formula & symmetry & system & functional & remark & result \\
\hline
SrPd2P4 & I4/mmm & (100) surface, 13.8 Å film & HISS & doubtful & electron affinity 4.12 eV \\
tetragonal AgTi$_{2}$ & No. 139 & substitutional iridium impurity at the titanium site (Ir$_{\mathrm{Ti}}$), 1 in 18 & PET-OMat-S (machine-learned potential) & - & substitution energy -0.44 eV \\
NaBaHgBi & F-43m & (110) surface, 11.3 Å film & hybrid DFT (HSE06) & - & mean distance to the nearest neighbour 3.365 Å; distance between the film's outermost nuclei 9.040 Å; shortest distance between two atoms 3.208 Å \\
hexagonal Hf$_{3}$InZr$_{3}$ & No. 176 & neutral hafnium-on-indium antisite defect (Hf$_{\mathrm{In}}$), 28-atom cell & MS-PBEl & - & density of states within about 0.4 eV of the Fermi level 1.002 states/eV per atom \\
orthorhombic Br$_{2}$KNa$_{3}$O & No. 71 & - & DFT (PBEsol) & - & volume 24.5 Å³/atom \\
tetragonal Al$_{4}$ScY$_{5}$ & No. 123 & neutral scandium vacancy defect (Vac$_{\mathrm{Sc}}$), 40-atom cell, from the pure elements & DFT (r2SCAN) & - & formation energy 1.64 eV \\
Hf2CoN2 & I4/mmm & - & DFT (PBEsol) & - & lattice constant a 3.134 Å; lattice constant c 11.61 Å; density 12.93 g/cm³; mean distance to the nearest neighbour 2.031 Å; shortest distance between two atoms 1.914 Å \\
(010) orthorhombic Al$_{2}$HfPd$_{8}$ surface & No. 71 & 10.3 Å film & hybrid DFT (HSE06) & - & calculated band gap 0.00 eV \\
(100) orthorhombic GaLa$_{2}$Ni$_{2}$ surface & No. 65 & 7.9 Å film & PET-OMat-S (machine-learned potential) & - & surface energy 0.95 J/m2 \\
orthorhombic AlCa$_{5}$Ga$_{2}$ & No. 69 & substitutional zinc impurity at the gallium site (Zn$_{\mathrm{Ga}}$), 1 in 8 & DFT (r2SCAN) & - & substitution energy 0.70 eV \\
tetragonal GaPdRhZn & No. 99 & - & DFT (LDA) & doubtful: it includes the strain energy of another functional's geometry & formation energy -0.61 eV/atom \\
monoclinic AsCa$_{4}$H$_{4}$P$_{3}$Zn$_{4}$ & No. 8 & - & hybrid DFT (HSE06) & - & calculated band gap 1.65 eV \\